Calculated properties

r2SCAN run on SnCuLu [P6_3mc, hexagonal], r2SCAN structure finished: ρ₀λ product along a (constant mean free path approximation) = 46.5 ×10⁻¹⁶ Ω m², product of bulk resistivity and electron mean free path for current along c, with constant mean free path = 110 ×10⁻¹⁶ Ω m², ρ0λ from the directionally averaged conductivity in the constant-mean-free-path approximation = 57.5 ×10⁻¹⁶ Ω m²
HSE06 run on ordered In0.125Al0.875N [Cm, monoclinic], K_{In}, an ordered alloy finished: photoluminescence linewidth at 300 K for recombination of a conduction-band electron with the defect in charge state -1 = 0.61 eV
HSE06//r²SCAN+rVV10 run on (2×1)-reconstructed Si0.5Ge0.5(100) surface with every dimer atom capped by a single Cl, after adsorbing 19.6 × 10¹⁴ O atoms/cm², removal of one surface atom as SiCl(g), 1.23 nm² cell (remark: not checked against measurements; a rebuilt layer, which a real surface needn't reach; an upper bound; one random arrangement of the alloy) finished: minimum removal energy over the sites sampled, any ligands coming from the surface = 12.76 eV
HISS run on near-interface N_O with added H in a-SiO2/a-InGaZnO4 (model 2), 1.8 Å into the amorphous SiO2 from interface 1 (remark: one site in one model; not checked against measurements) finished: H binding energy at fixed charge state q = 0 (free-atom reference, positive = bound) = 5.04 eV, energy gain on capture of a free H atom (positive if bound), Fermi level at the centre of the a-InGaZnO4 gap = 5.04 eV, H binding energy with EF at the conduction band edge of a-InGaZnO4 (free-atom reference, positive = bound) = 4.65 eV
HSE06 on r²SCAN geometries run on GaN (gallium nitride) [P6_3mc, hexagonal], Ga-site Cr at an a-type TED, Burgers vector 1/3⟨11-20⟩, line along [0001], glide plane (1-100), core structure: 5/7 ring, one defect per 10.4 Å of line (remark: the same calculation in r2SCAN missed its lab check in Si) finished: defect–dislocation binding energy (>0 attractive), Fermi level 51% up the band gap, core charge 0, bulk charge +1 = 0.52 eV, defect–dislocation interaction energy at defect charge q = +1, with attraction counted as positive = 0.46 eV, defect–dislocation interaction energy at defect charge q = 0, with attraction counted as positive = 0.90 eV
r²SCAN+rVV10 run on a free-standing (111) film of 10 cation layers cut from monoclinic (P21/c) ZrO2, bare (remark: not checked against measurements) finished: effective CN in cation plane 1, numbered from the surface inward and averaged over both faces = 5.5, effective CN in cation plane 2, numbered from the surface inward and averaged over both faces = 6.7, effective CN in cation plane 3, numbered from the surface inward and averaged over both faces = 6.7, effective CN in cation plane 4, numbered from the surface inward and averaged over both faces = 6.7, effective CN in cation plane 5, numbered from the surface inward and averaged over both faces = 6.7
r2SCAN run on amorphous InGaZnO_x (In/Ga/Zn molar ratio 2/1/1), In atom (bonded to 6 O; 3.91 Å from the defect) at interstitial H (charge -1; as H on metal; nearest metals In at 1.8 Å, Ga at 2.6 Å, Zn at 2.7 Å, Zn at 2.7 Å and In at 2.7 Å) (remark: not checked against measurements; a learned potential made the glass; usually not the lowest form at this charge; includes a lasting rearrangement of the glass; without the cell's charged background, about 0.2 eV higher per unit of positive charge; with the core hole its sign may differ) finished: initial-state In 1s core-level shift (CLS) from the mean In binding energy in the defect-free film = -0.36 eV, In 1s binding energy shift in the initial-state approximation, relative to the same atom without the defect = -0.28 eV
rev-vdW-DF2//r²SCAN+rVV10 run on Cu2O(100) surface bearing 5.6 bridging OH groups per nm², representing the native oxide of copper, reaction O-H* + Ru(tmm)(CO)3 → O-Ru(CO)3(tmm·H)* (Ru(tmm)(CO)3 = tricarbonyl(trimethylenemethane)ruthenium) at a full inhibitor layer of aniline (bound by aniline + OH* → C6H6N* + H2O; 4.2 per nm²), less one molecule per cell,, 1.43 nm² cell (remark: not checked against measurements; from a constrained structure, not a true saddle) finished: apparent activation energy relative to the separated reactants = 1.46 eV, surface reaction barrier starting from the adsorbed state = 1.95 eV, change in transition-state energy due to the inhibitor (inhibited − uninhibited, most favorable site on each) = 1.06 eV
transition-state theory on optB88-vdW//r²SCAN+rVV10 run on bare Mo(110), reaction MoO2Cl2 → MoO2Cl* + Cl* at a full inhibitor layer of pyrrole (bound by pyrrole → C4H4N* + ½ H2; 4.6 per nm²), less one molecule per cell,, 1.54 nm² cell, gas at 10 Pa (remark: not checked against measurements; from a constrained structure, not a true saddle; the inhibitors move aside, over an unknown barrier; the product can fall back, so it assumes a further step that takes 1 s; with estimated vibrations) finished: log10 of the net turnover frequency in s⁻¹ at 250 °C, neglecting competing reactions = -18.1, log10 of the net turnover frequency in s⁻¹ at 400 °C, neglecting competing reactions = -14.1, log10 of the net turnover frequency in s⁻¹ at 550 °C, neglecting competing reactions = -11.5
r²SCAN+rVV10 run on titanium-doped rocksalt Al0.75Sc0.25N, dopant site fraction 12.5%, compensating cation-vacancy site fraction 4.17%, stress-free, one quasi-random Al28Sc12Ti6N48 cell (remark: not checked against measurements) finished: unit-cell parameter a = 4.198 Å
LAK on r²SCAN geometries run on amorphous InGaZnO_x (In/Ga/Zn molar ratio 5/1/3), O atom (bonded to 3 In; to 3 In and 1 Zn without the defect; 3.09 Å from the defect) at interstitial H (charge -1; as H on metal; nearest metals Zn at 1.7 Å, In at 1.9 Å, In at 2.9 Å, Zn at 3.1 Å and In at 3.5 Å) (remark: such values missed their lab check; a learned potential made the glass; usually not the lowest form at this charge; includes a lasting rearrangement of the glass) finished: ¹⁷O NMR quadrupolar coupling parameter C_Q = 3.63 MHz
RPBE run on Sb replacing Si at the coincidence interface between Si-terminated CoSi2(111) and Si-terminated 3C-SiC(111), one solute atom per 1.10 nm², matched at 9:13 surface cells, rotated by 13.9°, SiC strained by 1.5% and 1.5% (remark: not checked against measurements; an idealized interface, with no sites tried inside the SiC) finished: minimum segregation energy over all sites, relative to a substitutional site in bulk CoSi2 (negative if bound) = -0.45 eV
LAK ΔSCF on r²SCAN geometries run on amorphous InGaZnO_x (In/Ga/Zn molar ratio 3/1/1), O atom (neighbours Ga at 1.88 Å (which has 4 O), Zn at 2.17 Å (4 O), In at 2.20 Å (6 O), In at 2.23 Å (5 O); 2.69 Å from the defect) at an O vacancy (charge +2; the missing O was bonded to 3 In and 1 Ga; nearest metals Ga at 2.1 Å, In at 2.5 Å, In at 2.5 Å, In at 2.7 Å and In at 3.3 Å) (remark: not checked against measurements; a learned potential made the glass; without the cell's charged background, about 0.2 eV higher per unit of positive charge) finished: O 1s core-level shift (CLS) from the mean O binding energy in the pristine film = 0.59 eV
RPBE run on substitutionally Sb-doped Σ5 (210)[001] symmetric tilt GB in fcc Cu, one Sb atom per 0.14 nm² of boundary, pulled along its normal at 0 K with the lateral lattice held, 30-site bicrystal 3.6 Å across at its narrowest with boundaries 12 Å apart, strain counted from the clean bicrystal's length, tension positive (remark: not fully relaxed) finished: normal stress at 20.25% strain = 7.7 GPa, normal stress at 21% strain = 7.6 GPa
rev-vdW-DF2 run on F adatom on Ru(0001) precovered with 23.6 B atoms per nm², 1.02 nm² cell (remark: the surface itself rearranges; the layer rearranges into a lower form than its reference; the search may have missed a lower arrangement of the layer) finished: d(F_ads–B_surf), shortest = 1.35 Å
LDA run on rutile TiO2, (101) film strained 25% of the way to the lattice of RhO2, space group P21/c, the ideal rutile cell's axes (remark: not checked against measurements) finished: cell parameter a = 4.556 Å, unit-cell edge length b = 4.521 Å, lattice constant c = 2.922 Å, V per formula unit = 30.10 Å^3, largest cell-angle deviation Δθ_max from 90° = 0.3 °
scalar-relativistic r²SCAN run on Ni + Xe system (two neutral atoms in free space), lowest electronic state found, classical scattering by the repulsive part of the potential, Xe striking Ni at rest, by laboratory energy (remark: not checked against measurements) finished: Sn(E = 324 eV) = 594 eV Å², Sn(E = 971 eV) = 1150 eV Å², Sn(E = 3237 eV) = 2160 eV Å², Sn(E = 9711 eV) = 3420 eV Å²
HISS + one-dimensional multiphonon theory with HSE06 coupling run on diamond cubic silicon, As_{Si}-Vac_{Si}, net spin 0 μB at charge +1 and 1 μB at charge 0 (remark: such values missed their lab check badly, and real capture can be far faster) finished: direct nonradiative multiphonon hole capture cross section at T = 300 K, initial charge state 0 = 1.4e-14 cm²
r²SCAN+rVV10//rev-vdW-DF2 run on Sc7Cl10 (heptascandium decachloride) [C2/m, monoclinic] (remark: has imaginary modes; open d shells are described poorly without a U; only collinear orders in a small cell were searched) finished: M_tot per f.u. = 0.43 μB, largest atomic magnetic moment = 0.34 μB
r2SCAN run on amorphous In-Ga-Zn oxide (In:Ga:Zn = 4:1:1), O atom (bonded to 1 In, 1 Ga and 1 Zn at 1.79 to 2.06 Å), defect-free, quenched sample 1 (remark: such values missed their lab check; a learned potential made the glass) finished: ¹⁷O NMR quadrupolar coupling parameter C_Q = 3.86 MHz, asymmetry ηQ of the quadrupole coupling tensor = 0.66
r²SCAN-D4/SMD//B3LYP-D4 run on aqueous cleavage of the Si-O bond of Si(OH)2-O in the ring Si(OH)2O(SiH2O)3 (a cluster model of SiO2) by H3PO4, 3 further explicit waters, etchant at 1 mol/L, associative path (remark: this method missed its lab check) finished: Gibbs free energy of the reactant complex relative to the separated reactants at 25 °C = 18.7 kJ/mol, G(TS1) − G(separated reactants) for Si–O formation at 25 °C = 54.9 kJ/mol, ΔG of the first intermediate (adduct) vs. separated reactants at 25 °C = 45.1 kJ/mol, ΔG‡(TS2, H transfer) measured from the separated reactants at 25 °C = 67.6 kJ/mol, relative free energy at 25 °C of the adduct formed as the second intermediate, with the sum of the isolated reactants set to zero = 62.4 kJ/mol, product-complex free energy at 25 °C, referenced to the free reactants = 21.5 kJ/mol
HSE06 ΔSCF on r²SCAN geometries run on beta-gallium(III) oxide [C2/m, monoclinic], Vac_{Ga}-H_{i}, charge -2, on the Ga site with 4 O at 1.84 to 1.87 Å, the Ga site with 4 O at 1.84 to 1.87 Å and the Ga site with 4 O at 1.84 to 1.87 Å, atom: Ga with 6 O at 1.94 to 2.02 Å, part of the defect (remark: such values missed their lab check, which had only other elements) finished: Ga 2p XPS chemical shift vs. the mean of all gallium sites in the defect-free crystal = -0.75 eV
PBEsol run on Ni (nickel) [Fm-3m, cubic], in shear on (111) along [11-2], other stresses relaxed finished: modulus of rigidity at low strain = 84 GPa
HSE06 run on 4H-silicon carbide, Vac_{C}-Vac_{Si}, 4H polytype, charge 0, spin 1, on the hexagonal site of Si and the quasi-cubic site of C, about Cs symmetry, nucleus: Si with 4 C at 1.83 to 1.90 Å, 1.83 Å from the atom with the most spin (remark: the ground state is unsure) finished: atomic spin population (Voronoi partitioning) = 0.015 electrons, s-projected spin magnetization within the atom's PAW sphere = -0.002 electrons, local p-channel spin population (PAW-sphere projection) = -0.004 electrons, d contribution to the site's PAW-sphere spin magnetisation = 0.010 electrons